DFT results

Q: What does HSE06 on r2SCAN+rVV10 geometries give for the AbbA BccB stacking configuration of a parallel GaSe bilayer (2 GPa out-of-plane compression, bottom-to-top site notation, anions capitalized) (remark: not checked against measurements)?
A: The valence band maximum relative to the vacuum above (at 0.14 of the way from Γ to K) is -5.829 eV, the share of the valence band maximum on layer 1 from the bottom is 49 %, the share of the valence band maximum on layer 2 from the bottom is 51 %, the conduction band minimum relative to the vacuum above (at Γ) is -3.526 eV, the share of the conduction band minimum on layer 1 from the bottom is 50 % and the share of the conduction band minimum on layer 2 from the bottom is 50 %.

Q: What does DFT-r2SCAN give for a CuInP2S6-type monolayer of AgLaP2Se6 (relaxed from a polar start, dipole pointing down) (remark: not checked against measurements)?
A: The valence band maximum relative to the vacuum above is -6.177 eV and the conduction band minimum relative to the vacuum above is -4.019 eV.

Q: What does r2SCAN+rVV10 give for AbBcA BaCcB-stacked bilayer In₂S₃ (α-In₂Se₃ structure) with the tetrahedral sides facing outward (2 GPa out-of-plane compression, bottom-to-top site notation, anions capitalized) (remark: not checked against measurements; a layer's own planes slip at some shifts, so it may keep its form only by symmetry)?
A: The valence band maximum relative to the vacuum above (at 0.39 of the way from Γ to K) is -5.466 eV, the share of the valence band maximum on layer 1 from the bottom is 50 %, the share of the valence band maximum on layer 2 from the bottom is 50 %, the conduction band minimum relative to the vacuum above (at Γ) is -4.209 eV, the share of the conduction band minimum on layer 1 from the bottom is 52 % and the share of the conduction band minimum on layer 2 from the bottom is 48 %.

Task: estimate the HSE06 on r2SCAN+rVV10 geometries result for a bilayer of GaSe-type Ga2SSe (Se-Ga-Ga-S from the bottom) on HfS2 in AbC BccB stacking (site letters run upward, cations lowercase and anions uppercase, layers constrained to equal in-plane lattice constants) (remark: not checked against measurements).
Answer: valence band maximum relative to the vacuum above (at 0.21 of the way from Γ to K) -6.607 eV, share of the valence band maximum on layer 1 from the bottom 9 %, share of the valence band maximum on layer 2 from the bottom 91 %, conduction band minimum relative to the vacuum above (at M) -5.120 eV, share of the conduction band minimum on layer 1 from the bottom 100 % and share of the conduction band minimum on layer 2 from the bottom 0.00 %

Q: What does optB86b-vdW give for a parallel bilayer of GeI2 in AbC BcA stacking (sites lettered from the bottom, anions in capitals) (remark: not checked against measurements)?
A: The valence band maximum relative to the vacuum above is -5.905 eV and the conduction band minimum relative to the vacuum above is -3.849 eV.

Task: estimate the r2SCAN+rVV10 result for a bilayer of GaSe-type GaInS2 (S-Ga-In-S from the bottom) on GaSe in AbbA CbbC stacking (sites lettered from the bottom, anions in capitals, strained to a common lattice) (remark: not checked against measurements).
Answer: valence band maximum relative to the vacuum above (at 0.14 of the way from Γ to K) -6.278 eV, share of the valence band maximum on layer 1 from the bottom 70 %, share of the valence band maximum on layer 2 from the bottom 30 %, conduction band minimum relative to the vacuum above (at Γ) -4.493 eV, share of the conduction band minimum on layer 1 from the bottom 9 % and share of the conduction band minimum on layer 2 from the bottom 91 %

Q: What does optB86b-vdW give for a vertically stacked bilayer of HfSSe over HfSe₂ (HfSSe ordered S-Hf-Se from below) in AbC AbC stacking (site letters run upward, cations lowercase and anions uppercase, layers constrained to equal in-plane lattice constants) (remark: not checked against measurements)?
A: The valence band maximum relative to the vacuum above is -5.538 eV and the conduction band minimum relative to the vacuum above is -5.200 eV.

Q: What does r2SCAN+rVV10 give for a bilayer of BiTeCl (Te-Bi-Cl from the bottom) in AbC BaC stacking (atomic planes listed from the bottom, A/B/C for anions and a/b/c for cations) (remark: not checked against measurements)?
A: The valence band maximum relative to the vacuum above (at 0.24 of the way from Γ to K) is -7.098 eV, the share of the valence band maximum on layer 1 from the bottom is 6 %, the share of the valence band maximum on layer 2 from the bottom is 94 %, the conduction band minimum relative to the vacuum above (at Γ) is -5.829 eV, the share of the conduction band minimum on layer 1 from the bottom is 93 % and the share of the conduction band minimum on layer 2 from the bottom is 7 %.

Task: estimate the r2SCAN+rVV10 result for monolayer InTe isostructural with GaSe, on a monolayer of polar Ga₂Se₃ isostructural with α-In₂Se₃ (√3×√3 on 2×2 cells, rotated by 30°, the polar layer strained to fit, the polar layer's dipole away from GaSe-type InTe, which lies on its sixfold side) (remark: not checked against measurements).
Answer: valence band maximum relative to the vacuum above (at 0.38 of the way from Γ to M in the supercell's folded zone) -5.640 eV, share of the valence band maximum on layer 1 from the bottom 8 %, share of the valence band maximum on layer 2 from the bottom 92 %, conduction band minimum relative to the vacuum above (at Γ in the supercell's folded zone) -4.806 eV, share of the conduction band minimum on layer 1 from the bottom 99 % and share of the conduction band minimum on layer 2 from the bottom 1 %

Task: estimate the rev-vdW-DF2 result for a 6-layer stack of MoS2 in AbA CaC AbA BcB AbA BcB stacking (sites lettered from the bottom, anions in capitals) (remark: not checked against measurements).
Answer: valence band maximum relative to the vacuum above -5.554 eV and conduction band minimum relative to the vacuum above -4.651 eV

Q: What does rev-vdW-DF2 with spin-orbit coupling give for a heterobilayer of PtSSe over SnS₂, stacked AbC BaC, with atomic planes Se, Pt, S from the bottom up in the upper layer (site letters run upward, cations lowercase and anions uppercase, layers constrained to equal in-plane lattice constants) (remark: not checked against measurements; rough, as the gap is nearly or fully closed)?
A: The valence band maximum relative to the vacuum above (at 0.41 of the way from Γ to K) is -6.439 eV, the share of the valence band maximum on layer 1 from the bottom is 1 %, the share of the valence band maximum on layer 2 from the bottom is 99 %, the conduction band minimum relative to the vacuum above (at M) is -6.295 eV, the share of the conduction band minimum on layer 1 from the bottom is 98 % and the share of the conduction band minimum on layer 2 from the bottom is 2 %.

Q: What does HSE06 on r2SCAN+rVV10 geometries give for a bilayer of BiTeI (I-Bi-Te from the bottom) on BiTeI (Te-Bi-I from the bottom) in AbC AcB stacking (sites lettered from the bottom, anions in capitals) (remark: not checked against measurements)?
A: The valence band maximum relative to the vacuum above (at 0.24 of the way from Γ to K) is -5.936 eV, the share of the valence band maximum on layer 1 from the bottom is 50 %, the share of the valence band maximum on layer 2 from the bottom is 50 %, the conduction band minimum relative to the vacuum above (at Γ) is -3.958 eV, the share of the conduction band minimum on layer 1 from the bottom is 50 % and the share of the conduction band minimum on layer 2 from the bottom is 50 %.

Task: estimate the optB86b-vdW result for monolayer ZrSe2 on a polar monolayer of α-In2Se3-type Al2Se3 (1×1 on 1×1 cells, the polar layer strained to fit, the polar layer's dipole towards ZrSe2, which lies on its fourfold side) (remark: not checked against measurements; rough, as the gap is nearly or fully closed).
Answer: valence band maximum relative to the vacuum above -5.321 eV and conduction band minimum relative to the vacuum above -5.324 eV

Q: What does rev-vdW-DF2 with spin-orbit coupling give for AbA BcB-stacked Janus bilayer MoSSe (Se-Mo-S/S-Mo-Se) (8 GPa out-of-plane compression, bottom-to-top site notation, anions capitalized) (remark: not checked against measurements)?
A: The valence band maximum relative to the vacuum above (at Γ) is -4.424 eV, the share of the valence band maximum on layer 1 from the bottom is 46 %, the share of the valence band maximum on layer 2 from the bottom is 54 %, the conduction band minimum relative to the vacuum above (at K) is -4.096 eV, the share of the conduction band minimum on layer 1 from the bottom is 100 % and the share of the conduction band minimum on layer 2 from the bottom is 0.00 %.

Q: What does optB86b-vdW give for a bilayer of MoSiGeN4 (N-Si-N-Mo-N-Ge-N from the bottom) on WSi2N4 in AbBcBbA BaAcAaB stacking (site letters run upward, cations lowercase and anions uppercase, layers constrained to equal in-plane lattice constants) (remark: not checked against measurements)?
A: The valence band maximum relative to the vacuum above is -5.791 eV and the conduction band minimum relative to the vacuum above is -4.475 eV.

Task: estimate the HSE06 on r2SCAN+rVV10 geometries result for an antiparallel bilayer in AbC BaC stacking made of CdI₂-type ZnBr₂ lying on HfSe₂ (site letters run upward, cations lowercase and anions uppercase, layers constrained to equal in-plane lattice constants) (remark: not checked against measurements).
Answer: valence band maximum relative to the vacuum above (at Γ) -6.025 eV, share of the valence band maximum on layer 1 from the bottom 100 %, share of the valence band maximum on layer 2 from the bottom 0.00 %, conduction band minimum relative to the vacuum above (at M) -4.783 eV, share of the conduction band minimum on layer 1 from the bottom 100 % and share of the conduction band minimum on layer 2 from the bottom 0.00 %

Task: estimate the optB86b-vdW result for a bilayer of ZrSSe (S-Zr-Se from the bottom) in AbC AbC stacking (atomic planes listed from the bottom, A/B/C for anions and a/b/c for cations) (remark: not checked against measurements).
Answer: valence band maximum relative to the vacuum above -5.953 eV and conduction band minimum relative to the vacuum above -5.392 eV

Task: estimate the DFT-r2SCAN result for an α-In2Se3-type monolayer of Al2Se2Te (Se-Al-Te-Al-Se from the bottom) (relaxed from a polar start, fourfold metal below and sixfold above) (remark: not checked against measurements; another form is lower than the polar one).
Answer: valence band maximum relative to the vacuum above -5.760 eV and conduction band minimum relative to the vacuum above -4.926 eV

Q: What does rev-vdW-DF2 give for a bilayer of GaSe-type Ga2SSe (Se-Ga-Ga-S from the bottom) on ZrS2 in AbC AccA stacking (site letters run upward, cations lowercase and anions uppercase, layers constrained to equal in-plane lattice constants) (remark: not checked against measurements)?
A: The valence band maximum relative to the vacuum above is -6.253 eV and the conduction band minimum relative to the vacuum above is -5.641 eV.

Q: What does optB86b-vdW give for a bilayer of GaSe-type In2SSe (S-In-In-Se from the bottom) on GaSe-type In2SSe (Se-In-In-S from the bottom) in AbbA BaaB stacking (sites lettered from the bottom, anions in capitals) (remark: not checked against measurements)?
A: The valence band maximum relative to the vacuum above is -5.965 eV and the conduction band minimum relative to the vacuum above is -4.726 eV.

Q: What does DFT-r2SCAN give for 1L PbGeSSe (SnS-type, top Ge/S, bottom Pb/Se) (relaxed from a polar start) (remark: not checked against measurements)?
A: The valence band maximum relative to the vacuum above is -5.604 eV and the conduction band minimum relative to the vacuum above is -4.195 eV.

Task: estimate the HSE06 on r2SCAN+rVV10 geometries result for monolayer GaSe on a polar monolayer of α-In2Se3-type Al2Se3 (1×1 on 1×1 cells, the polar layer strained to fit, the polar layer's dipole away from GaSe, which lies on its sixfold side) (remark: not checked against measurements).
Answer: valence band maximum relative to the vacuum above (at 0.21 of the way from Γ to K) -6.229 eV, share of the valence band maximum on layer 1 from the bottom 8 %, share of the valence band maximum on layer 2 from the bottom 92 %, conduction band minimum relative to the vacuum above (at M) -4.748 eV, share of the conduction band minimum on layer 1 from the bottom 99 % and share of the conduction band minimum on layer 2 from the bottom 1 %

Q: What does optB86b-vdW give for a stack of two identically oriented MgBr₂ monolayers in the AbC BcA arrangement (atomic planes listed from the bottom, A/B/C for anions and a/b/c for cations) (remark: not checked against measurements)?
A: The valence band maximum relative to the vacuum above is -7.441 eV and the conduction band minimum relative to the vacuum above is -2.831 eV.

Q: What does DFT (LDA) give for an antiparallel bilayer of Bi2Te3 in AbCaB CbAcB stacking (atomic planes listed from the bottom, A/B/C for anions and a/b/c for cations) (remark: not checked against measurements)?
A: The valence band maximum relative to the vacuum above is -5.125 eV and the conduction band minimum relative to the vacuum above is -4.570 eV.

Task: estimate the optB86b-vdW result for an AbA–BcB–CaC–BcB–AbA-stacked 5-layer MoSe₂ slab (atomic planes listed from the bottom, A/B/C for anions and a/b/c for cations) (remark: not checked against measurements).
Answer: valence band maximum relative to the vacuum above -5.117 eV and conduction band minimum relative to the vacuum above -4.188 eV

Task: estimate the optB86b-vdW result for monolayer InS isostructural with GaSe, on a monolayer of polar In₂S₃ isostructural with α-In₂Se₃ (1×1 on 1×1 supercell, polar layer strained to match, its dipole pointing toward the GaSe-type InS on its fourfold side) (remark: not checked against measurements).
Answer: valence band maximum relative to the vacuum above -5.703 eV and conduction band minimum relative to the vacuum above -4.869 eV

Q: What does HSE06 on r2SCAN+rVV10 geometries give for a HfSSe (S-Hf-Se from the bottom) on HfS₂ bilayer in AbC BcA stacking (site letters run upward, cations lowercase and anions uppercase, layers constrained to equal in-plane lattice constants) (remark: not checked against measurements)?
A: The valence band maximum relative to the vacuum above (at Γ) is -6.282 eV, the share of the valence band maximum on layer 1 from the bottom is 0.00 %, the share of the valence band maximum on layer 2 from the bottom is 100 %, the conduction band minimum relative to the vacuum above (at M) is -5.027 eV, the share of the conduction band minimum on layer 1 from the bottom is 61 % and the share of the conduction band minimum on layer 2 from the bottom is 39 %.

Task: estimate the rev-vdW-DF2 result for a PtSSe-GaS heterobilayer in AbbA CbA stacking with PtSSe uppermost, its S atoms at the interface, Pt in the middle and Se outermost (site letters run upward, cations lowercase and anions uppercase, layers constrained to equal in-plane lattice constants) (remark: not checked against measurements).
Answer: valence band maximum relative to the vacuum above -5.384 eV and conduction band minimum relative to the vacuum above -4.272 eV

Task: estimate the optB86b-vdW result for a heterobilayer of ZrSSe over SnS₂, stacked AbC BaC, with atomic planes S, Zr, Se from the bottom up in the upper layer (site letters run upward, cations lowercase and anions uppercase, layers constrained to equal in-plane lattice constants) (remark: not checked against measurements).
Answer: valence band maximum relative to the vacuum above -5.929 eV and conduction band minimum relative to the vacuum above -5.450 eV

Q: What does DFT (LDA) give for a bilayer of WSSe (S-W-Se from the bottom) on WSSe (Se-W-S from the bottom) in AbA BcB stacking (at -4% biaxial strain, sites lettered from the bottom, anions in capitals) (remark: not checked against measurements)?
A: The valence band maximum relative to the vacuum above is -5.038 eV and the conduction band minimum relative to the vacuum above is -3.855 eV.

Q: What does HSE06 on r2SCAN+rVV10 geometries give for a parallel bilayer of GaSe-type AlTe in AbbA BccB stacking (sites lettered from the bottom, anions in capitals) (remark: not checked against measurements)?
A: The valence band maximum relative to the vacuum above (at 0.12 of the way from Γ to K) is -5.476 eV, the share of the valence band maximum on layer 1 from the bottom is 49 %, the share of the valence band maximum on layer 2 from the bottom is 51 %, the conduction band minimum relative to the vacuum above (at M) is -3.477 eV, the share of the conduction band minimum on layer 1 from the bottom is 54 % and the share of the conduction band minimum on layer 2 from the bottom is 46 %.

Q: What does DFT (LDA) give for a bilayer of H-WSTe (Te-W-S from the bottom) on H-WSTe (S-W-Te from the bottom) in AbA BcB stacking (sites lettered from the bottom, anions in capitals) (remark: not checked against measurements)?
A: The valence band maximum relative to the vacuum above is -5.961 eV and the conduction band minimum relative to the vacuum above is -4.858 eV.